Calculated properties

compound	symmetry	case	theory	remark	result	expt.
ordered In₀.₅GaAl₀.₅O₃	Cm	+1% uniaxial strain along [001]	MACE-MPA-0 (machine-learned potential)	-	cell volume per atom 11.5 Å3/atom	-
Sn₂HfBa₃O₉	Cmmm	-	SevenNet-l3i5 (machine-learned potential)	-	formation enthalpy -2.60 eV atom⁻¹	-
Ta2NbC3	P-6m2	-	optB88-vdW	-	average DOS within approximately ±0.4 eV of the Fermi level 0.445 states/eV per atom	-
Sb2S3	C2/m	-	PBEsol+D3	doubtful: it includes the strain energy of another functional's geometry	formation enthalpy -0.37 eV atom⁻¹	Sb2S3 (Pnma): formation enthalpy -36 kcal/mol (298 K)
ordered Al₀.₅Ga₀.₅BAs₂	P4̄2m	-	MACE-MPA-0 (machine-learned potential)	without LO-TO splitting	top zone-centre optical mode 401 cm⁻¹	-
NbWMo2S8	Pmm2	-3% biaxial strain in the (010) plane	PBE+D3(BJ)	-	average DOS within approximately ±0.4 eV of the Fermi level 0.245 states/eV per atom; elastic strain energy 28.97 meV/atom; avg. in-plane stress (+ = tension) -9.240 GPa	-
PbSn₂Si	Pmm2	+0.75% biaxial strain in the (001) plane	MACE-MPA-0 (machine-learned potential)	-	elastic strain energy 0.390 meV/atom; avg. in-plane stress (+ = tension) 0.253 GPa	-
Sr₂NCl	R3̄m	-1% biaxial strain in the (0001) plane	DFT-PBEsol	-	calculated band-gap energy 1.75 eV	-
Cr₂WTaP₄	Amm2	-	DFT-r2SCAN	-	longest P bond length in the first coordination shell 2.485 Å	-
ordered Ga₀.₅Al₀.₅N	P3m1	-1.6% biaxial strain in the (11-20) plane	DFT-PBE	without LO-TO splitting	top zone-centre optical mode 772 cm⁻¹	-
InAl2PAs2	I-4m2	at 2 GPa	HSE06@PBE	-	calculated band-gap energy 1.97 eV	-
FeCo2NiB2	Cm	-	DFT-PBEsol	-	lattice constant a 6.931 Å; unit cell dimension b 4.175 Å; cell parameter along the c axis 4.937 Å; volumetric mass density 8.282 g/cm³; average nearest-neighbor distance 2.101 Å; conventional unit cell angle β 134.5 °	-